Calculated properties

Formula & System & Method & Remark & Bond-averaged H-Ge ICOHP for added H atoms with Ge coordination number 1 [eV] & ICOBI bond index of the H–Ge bonds, averaged over added H with Ge coordination number 1 \\
\hline
(100)-(2×1) Si$_{0.5}$Ge$_{0.5}$ with a single H on each dimer atom, having adsorbed 3.3 HF per nm² & 1.23 nm² supercell & r2SCAN+rVV10 & a rebuilt layer, which a real surface needn't reach; from a provisional projection; one random arrangement of the alloy & -6.01 & 0.94 \\